First-principles data

1. Rb2NaZnF6 (space group Fm-3m, no. 225), keeping the K2NaZnF6 lattice: WC (remark: doubtful: the average over energy may be far from the value at the Fermi level itself, and can even change the other way) DOS near EF (about ±0.2 eV) 0.843 states/eV per atom
2. Mo4AlC2As (space group P-6m2, no. 187), keeping the Nb4AlC2As lattice: BEEF-vdW DOS near EF (about ±0.2 eV) 0.705 states/eV per atom
3. ScPtCuZn (space group F-43m, no. 216): DFT-HSE06 DOS near EF (about ±0.2 eV) 0.408 states/eV per atom, average electron speed at the Fermi level 7.842 10⁵ m/s
4. Ga5N3P2 (space group R-3m, no. 166): DFT-PBEsol DOS near EF (about ±0.2 eV) 0.223 states/eV per atom, G_VRH 53.42 GPa, E_VRH 142.6 GPa, single-crystal elastic constant C11 198.1 GPa, single-crystal elastic constant C12 138.2 GPa, single-crystal elastic constant C13 83.46 GPa
5. ZrRuIr6 (space group P4/mmm, no. 123): AM05 DOS near EF (about ±0.2 eV) 0.789 states/eV per atom
6. MoRh (space group P-6m2, no. 187): DFT-r2SCAN DOS near EF (about ±0.2 eV) 0.910 states/eV per atom, average electron speed at the Fermi level 4.986 10⁵ m/s, G_VRH 111.0 GPa, E_VRH 294.5 GPa, single-crystal elastic constant C11 403.7 GPa, single-crystal elastic constant C12 248.2 GPa
7. TiHfAu (space group P-3m1, no. 164): DFT-r2SCAN DOS near EF (about ±0.2 eV) 1.012 states/eV per atom, intraband plasma frequency ωp (isotropic average) 3.385 eV, bare in-plane plasma frequency ωp,ab 3.455 eV, bare c-axis plasma frequency ωp,c 3.240 eV, ρ0λ averaged over transport directions 13.02 10⁻¹⁶ Ω m², basal-plane ρλ 12.62 10⁻¹⁶ Ω m²
8. L12 Ni3Ge, biaxially strained by -1.5% in the (111) plane: DFT (LDA) (remark: doubtful: the average over energy may be far from the value at the Fermi level itself, and can even change the other way) DOS near EF (about ±0.2 eV) 0.546 states/eV per atom
9. Au4PdSn3 (space group Pmm2): r2SCAN+SOC DOS near EF (about ±0.2 eV) 0.402 states/eV per atom
10. NiAlGe (space group F-43m, no. 216), pressure: 8 GPa: r2SCAN+SOC DOS near EF (about ±0.2 eV) 0.316 states/eV per atom, average electron speed at the Fermi level 9.376 10⁵ m/s
11. RhSi (space group P213), on the lattice of CoSi: DFT-PBEsol DOS near EF (about ±0.2 eV) 0.098 states/eV per atom
12. Al3N2Sb (space group P3m1), on the lattice of Al3N2As: DFT (LDA) DOS near EF (about ±0.2 eV) 0.408 states/eV per atom
13. Pt2Rh (space group P-3m1): WC DOS near EF (about ±0.2 eV) 1.854 states/eV per atom, average electron speed at the Fermi level 3.628 10⁵ m/s
14. GeSi3 (space group R-3, no. 148), biaxially strained by -0.5% in the (0001) plane: GFN1-xTB (tight binding) DOS near EF (about ±0.2 eV) 0.145 states/eV per atom, E_strained − E_unstrained 0.459 meV atom⁻¹, average in-plane stress (tensile positive) -0.668 GPa
15. BaPt3Si2 (space group P6/mmm, no. 191), keeping the BaPt3Ge2 lattice: LAK (remark: doubtful) DOS near EF (about ±0.2 eV) 0.549 states/eV per atom
16. Au2ZnSnTe4 (space group I-42m, no. 121): DFT-PBEsol DOS near EF (about ±0.2 eV) 0.199 states/eV per atom